## clean W(110), reaction Zr(NMe2)4 → C8H23N4Zr* + H* (by C-H scission; Zr(NMe2)4 = tetrakis(dimethylamido)zirconium) at a full inhibitor layer of (dimethylamino)trimethylsilane (bound by SiMe3(NMe2) → SiC5H14N* + ½ H2; 2.0 per nm²), less one molecule per cell,, 1.48 nm² cell
r2SCAN+rVV10 results
remark: other bonds change too
Bader charge of the reacting W atom at the transition state: 0.25 e
Bader charge of the reacting C atom at the transition state: 0.12 e
Bader charge of the reacting H atom at the transition state: -0.14 e